Simulation summary

| Crystal | Space group | System | Functional | Remark | Energy of substitution [eV] |
|---|---|---|---|---|---|
| Al1 As1 Ga2 Sb2 | Imm2 | Si_{Al}, 1 in 5 | PBEsol | - | 1.5 |
| S3 Te1 | Im-3m | Se_{Te}, 1 in 8 | rSCAN | doubtful: it includes the strain energy of another functional's geometry | -0.1 |
| Al1 As4 Ga2 In1 | R3m | Ru_{Ga} (site 1 of 4), 1 in 12 | PBEsol | doubtful: it relaxed to a cell whose proportions differ from the given one's by over 8% | 2.3 |
| HfTa2C3 | I4/mmm | Zr substituting for Hf, 1 in 5 | PBEsol | - | 0.3 |
| B4 Hf1 Ti1 | P6/mmm | Nb_{Ti}, 1 in 4 | LAK | doubtful: it includes the strain energy of another functional's geometry | 1.0 |
| Al3 Cu2 | P-3m1 | Ge_{Al} (11-fold site), under +1.6% of biaxial strain in the (0001) plane, 1 in 27 | PET-OMat-S (machine-learned potential) | - | 0.7 |
| pyrite-type NiS2 | - | P_{S}, 1 in 16 | r2SCAN | doubtful: it includes the strain energy of another functional's geometry | -0.2 |
| K1 La1 O6 Ti2 | P4/mmm | Ba_{La}, 1 in 4 | PBEsol | - | 3.8 |